We ran DFT-HSE06 on a neutral Mn monovacancy in a sheet of RhMn₃Te₈ (supercell size: 36 atoms) and found that its density of electronic states g(E) within roughly 0.4 eV on either side of the Fermi level is 0.298 states/eV per atom, its near-EF spin polarization is 33.17 %, its total spin moment ms of the cell is 23.28 μ_B and its maximum local spin moment is 3.783 μ_B.

We ran DFT-r2SCAN on Y₄Ru₄Ga (C2/m) and found that its E_form is -0.42 eV per atom.

When Fe incorporated on the Sn sublattice in SnPtS₂Se₂ (C2) (1 out of 4) is calculated with DFT-r2SCAN, the total spin moment ms of the cell is 4 μ_B and the maximum local spin moment is 3.334 μ_B.

When a ScBN₂(112̄0) slab (P3m1) (9.1 Å thick) is calculated with MACE-MPA-0 (machine-learned potential), the surface formation energy is -1.19 J m⁻².

We ran DFT-PBEsol on a neutral P-on-As antisite (site 1 of 2) in Nb8As3P5 (Cmm2) (32-atom cell, from the pure elements) and found that its energy of formation is -0.78 eV.

We ran DFT-r2SCAN on a Ni₆Cu₅Al(0 0 1) slab (Immm) (5.3 Å thick) and found that its work function is 4.86 eV.

When a HfRuPdGa(1 0 0) slab (I4̄m2) (4.2 Å thick) is calculated with DFT-PBEsol, the work function is 4.10 eV.

When Ti₄Nb₄Rh (I4/mmm) is calculated with DFT-PBEsol, the density of electronic states g(E) within roughly 0.2 eV on either side of the Fermi level is 1.478 states/eV per atom.